Hf0.5Zr0.5O2 in the polar orthorhombic Pca2_1 structure with La replacing 6.25% and Ce replacing 3.12% of the cations, charge-balanced by vacancies on 1.56% of the O sites (0 GPa, one Zr15Hf14La2CeO63 quasirandom supercell, spatially uniform +P to −P switching, tetragonal pathway) was studied in LDA (remark: not checked against measurements; the tetragonal structure is distorted), where its energy barrier for polarization reversal equals 40.6 meV per formula unit, its ΔE(reversed − initial), same dopant site occupancy equals 32.3 meV per formula unit and its spontaneous polarization P_s (half the switched charge along c) equals 46.6 μC/cm².
Ba-doped polar orthorhombic Hf0.5Zr0.5O2 (Pca2₁) with Ba on 6.25% of cation sites and charge-compensating vacancies on 3.12% of O sites ((111) layer under equibiaxial strain of -2%, one Hf15Zr15Ba2O62 special quasi-random cell, domain-wall-free switching through Pbcm with oxygen displaced across the cation layers) was studied in r²SCAN (remark: not checked against measurements), where its energy barrier for polarization reversal equals 117.0 meV per formula unit, its ΔE(reversed − initial), same dopant site occupancy equals -3.2 meV per formula unit and its spontaneous polarization P_s (half the switched charge along c) equals 59.8 μC/cm².
Within LDA, Mg-doped polar orthorhombic HfO2 (Pca2₁) with Mg on 3.12% of cation sites and charge-compensating vacancies on 1.56% of O sites ((001)-oriented film at +2% biaxial strain, single Hf31MgO63 special quasirandom structure, lowest unconstrained polarization-switching path found for 32 formula units) (remark: not checked against measurements; the path passes a structure below both polar states; its saddle is one of uniform reversal) is found to have an energy barrier for polarization reversal of 23.7 meV per formula unit.
Within r²SCAN, polar orthorhombic ZrO2 (space group Pca2_1) with 3.12% of the cations replaced by Y and 3.12% by V (0 GPa, one Zr30YVO64 quasirandom supercell, spatially uniform +P to −P switching, tetragonal pathway) (remark: not checked against measurements) is found to have an energy barrier for polarization reversal of 21.4 meV per formula unit, a ΔE(reversed − initial), same dopant site occupancy of -4.6 meV per formula unit and a spontaneous polarization P_s (half the switched charge along c) of 45.6 μC/cm².
Within LDA, Gd-doped polar orthorhombic HfO2 (Pca2₁) with Gd on 6.25% of cation sites and charge-compensating vacancies on 1.56% of O sites ((111) epitaxial film, biaxial strain of -3%, alloy modelled by one Hf30Gd2O63 SQS, spatially uniform switching where the spacer layers turn polar and the polar layers turn into spacers) (remark: not checked against measurements) is found to have an energy barrier for polarization reversal of 45.9 meV per formula unit, a ΔE(reversed − initial), same dopant site occupancy of 21.3 meV per formula unit and a spontaneous polarization P_s (half the switched charge along c) of 56.8 μC/cm².
Within HSE06 on r²SCAN+rVV10 geometries, polar orthorhombic HfO2 (space group Pca2_1) with 3.12% of the cations replaced by Sc and 3.12% by V (zero external stress, single Hf30ScVO64 SQS cell, lowest-lying free (unconstrained) switching path found, 32-f.u. cell) (remark: not checked against measurements) is found to have an energy barrier for polarization reversal of 43.4 meV per formula unit.
Within r²SCAN, polar orthorhombic HfO2 (space group Pca2_1) with 6.25% of the cations replaced by Mg and 6.25% by Mo (0 GPa, one Hf28Mg2Mo2O64 quasirandom supercell, spatially uniform +P to −P switching, cross-plane oxygen motion through Pbcm) (remark: not checked against measurements) is found to have an energy barrier for polarization reversal of 156.2 meV per formula unit, a ΔE(reversed − initial), same dopant site occupancy of 3.9 meV per formula unit and a spontaneous polarization P_s (half the switched charge along c) of 71.1 μC/cm².
Within GGA-PBEsol, Nd-doped polar orthorhombic ZrO2 (Pca2₁) with Nd on 6.25% of cation sites and charge-compensating vacancies on 1.56% of O sites ((111) epitaxial film, biaxial strain of -2%, alloy modelled by one Zr30Nd2O63 SQS, spatially uniform switching where the spacer layers turn polar and the polar layers turn into spacers) (remark: not checked against measurements) is found to have an energy barrier for polarization reversal of 32.4 meV per formula unit, a ΔE(reversed − initial), same dopant site occupancy of 26.4 meV per formula unit and a spontaneous polarization P_s (half the switched charge along c) of 48.0 μC/cm².
polar orthorhombic HfO2 (space group Pca2_1) with 6.25% of the cations replaced by Al and 6.25% by Ta (ε = 0% (biaxial), (001) film, Hf28Al2Ta2O64 SQS supercell, uniform P reversal along the tetragonal-mediated path) was studied in HSE06 on r²SCAN+rVV10 geometries (remark: not checked against measurements; the tetragonal structure is distorted), where its energy barrier for polarization reversal equals 48.9 meV per formula unit.
polar orthorhombic (Pca21) HfO2 with uncompensated vacancies on 3.12% of the O sites ((111) film at 0% biaxial strain, Hf32O62 cell, uniform polarization reversal with the polar and spacer layers swapping roles) was studied in r²SCAN+rVV10 (remark: not checked against measurements; another path to the same state is lower), where its energy barrier for polarization reversal equals 102.9 meV per formula unit.
Within LDA, wurtzite ZnO with zirconium substituted on 2.08% of cation sites and a compensating cation-vacancy concentration of 2.08% of cation sites (cell relaxed to zero stress, single Zn46ZrO48 SQS, all units switched together via the layered hexagonal phase) (remark: not checked against measurements) is found to have an energy barrier for polarization reversal of 97.7 meV per formula unit, a ΔE(reversed − initial), same dopant site occupancy of 2.6 meV per formula unit and a spontaneous polarization P_s (half the switched charge along c) of 82.3 μC/cm².
wurtzite ZnO with Co on 8.33% of the cation sites (stress-free, one quasi-random Zn44Co4O48 cell, lowest unconstrained path found for polarization reversal in 48 formula units) was studied in LDA (remark: not checked against measurements; a structure has almost no gap, so the k-mesh may be too coarse), where its energy barrier for polarization reversal equals 66.3 meV per formula unit.